At the r2SCAN+U level, Mg3Nb6O11 (space group P-3m1) shows a calculated band gap of 0.5 eV.
At the G0W0@PBEsol level, Fe2Co2Ge (space group R-3m) shows a lifetime of electrons at 2 eV by G0W0 from PBEsol of 2.8 fs, an inelastic mean free path of electrons at 2 eV by G0W0 from PBEsol of 1.8 nm, an inelastic mean free path of electrons at 5 eV by G0W0 from PBEsol of 1.0 nm, a lifetime of holes at 2 eV by G0W0 from PBEsol of 3.9 fs, an inelastic mean free path of holes at 2 eV by G0W0 from PBEsol of 0.4 nm and a ratio of majority to minority electrons' paths at 2 eV by G0W0 from PBEsol of 7.3.
At the r2SCAN+U level, BaNi3V2O8(OH)2 (space group R-3m) shows a formation energy of -2.0 eV/atom.
At the HSE06 level, Hg3ZnTe4 (space group I-42m) (temperature: 300) (remark: k-mesh untested) shows a lattice thermal conductivity in its best direction at 300 K by the Boltzmann equation in HSE06 of 1.02 W/(m K), a mean lattice thermal conductivity with one isotope of each element at 300 K by the Boltzmann equation in HSE06 of 1.02 W/(m K), a lattice thermal conductivity along a at 300 K by the Boltzmann equation in HSE06 of 1.01 W/(m K), a lattice thermal conductivity along b at 300 K by the Boltzmann equation in HSE06 of 1.01 W/(m K) and a lattice thermal conductivity along c at 300 K by the Boltzmann equation in HSE06 of 1.02 W/(m K).